According to TPSS, tetragonal VFeNi2 in P4/mmm (remark: doubtful) has a net magnetization of 0.22 Bohr magnetons per atom.
According to optB86b-vdW, tetragonal Zn4S2TeSe in I-4 ((1+1) SL) has a directionally averaged hole effective mass (harmonic mean) of 0.300 m_e.
At the PET-OMat-S (machine-learned potential) level, Ir2GaSn in P-6m2 shows a compression modulus of 152 GPa.
According to PBEsol, TaVSi4 in P4/nmm (2 + 2 superlattice) has a theoretical band gap of 0.00 eV.
According to PBEsol, BaGe2 in P-3m1 has a theoretical band gap of 0.00 eV. Experimentally, BaGe2 (orthorhombic, Pnma) has a band gap of 1.0 eV.
At the HSE06+D3 level, a freestanding sheet of Sb2SSe2 (bilayer, 180° twist, Se on top of S) shows a theoretical min. direct gap of 0.759 eV and a bilayer E_bind per unit area of 0.227 J m⁻².
At the MACE-MPA-0 (machine-learned potential) level, Ag4Pb2Se3S3 in Cm (1 + 1 superlattice) shows a formation energy from the elements of -0.12 eV per atom.
According to PBEsol, orthorhombic Mn5Fe in Cmmm (remark: doubtful) has a compression modulus of 200 GPa.
According to mBEEF, tetragonal IrSnPb in P4/mmm ((2+2) SL) has a reflectance R at λ = 589 nm of 61.93 %, a RI at 589 nm of 2.660, an extinction coefficient κ (λ = 589 nm) of 3.815, a RI at 193 nm of 1.396 and an extinction coefficient κ (λ = 193 nm) of 2.474.
According to r²SCAN, monoclinic In2Ga2AsPSb2 in P2 ((1+1) SL) has a theoretical band gap of 0.00 eV.
According to PBEsol, orthorhombic Mn2FePb3 in Cmmm has an average DOS within approximately ±0.4 eV of the Fermi level of 0.688 states/eV per atom, a spin polarisation of the electronic states near the Fermi level of -11.98 % and a maximum local spin moment of 2.520 μ_B.
At the WC+SOC level, hexagonal Mg2Pt2AlGa in P-6m2 ((1+1) SL) shows an average DOS within approximately ±0.4 eV of the Fermi level of 0.313 states/eV per atom.
At the PBEsol level, orthorhombic Ti4CdAu in Pmmn ((2+2) SL) (remark: doubtful: it relaxed to a cell whose proportions differ from the given one's by over 8%) shows a formation energy from the elements of -0.21 eV per atom.
According to HISS, Ca2Pd4SnGeSi2 in P4mm (1 + 1 superlattice) has a theoretical band gap of 0.00 eV.
At the PBEsol level, orthorhombic TiWSi2O8 in Pmm2 ((2+2) SL) shows an average DOS within approximately ±0.4 eV of the Fermi level of 0.326 states/eV per atom, a spin polarisation of the electronic states near the Fermi level of 19.87 % and a maximum local spin moment of 0.306 μ_B.
According to r²SCAN+rVV10, orthorhombic MoWCo8Pt2 in Pmn2_1 ((2+2) SL) (remark: doubtful: it includes the strain energy of another functional's geometry) has a formation energy from the elements of -0.02 eV per atom.
At the PBEsol level, orthorhombic InGaAl2Sb2As2 in P222 ((2+2) SL) shows an average DOS within approximately ±0.4 eV of the Fermi level of 0.378 states/eV per atom.
At the PET-MAD-S 1.6 (machine-learned potential) level, tetragonal Li4Ag in I4/m shows a formation energy from the elements of -0.11 eV per atom.
According to LDA, B1 zirconium carbide has an average DOS within approximately ±0.4 eV of the Fermi level of 0.162 states/eV per atom.
According to PBEsol, Hf2CTe in R3m has a volume of 17.0 A^3/atom.
At the PET-MAD-S 1.6+D3(BJ) (machine-learned potential) level, PNBrCl in Cm (2 + 2 superlattice) shows a volume of 25.1 A^3/atom.
According to r²SCAN, TaMoIr4Co2 in C2 (2 + 2 superlattice) has a mean Mo–neighbor distance (12 nearest neighbors) of 2.691 angstrom and a mean Ta–neighbor distance (12 nearest neighbors) of 2.708 angstrom.
According to PET-OMat-S (machine-learned potential), orthorhombic Ce2IrPtSi2 in Imm2 ((1+1) SL) has an elastic Debye temperature θD of 195.1 K.
At the PBEsol level, orthorhombic Ti2Co2SiGe in Pmc2_1 ((4+4) SL) shows a theoretical band gap of 0.00 eV.